DFT results

DFT (LDA) run on Sb2O2Se [I4/mmm, No. 139] finished: enthalpy of formation = -1.09 eV/atom
optB88-vdW run on AlGa2InP4 [C2/m, No. 12] (remark: doubtful: it includes the strain energy of another functional's geometry) finished: enthalpy of formation = -0.04 eV/atom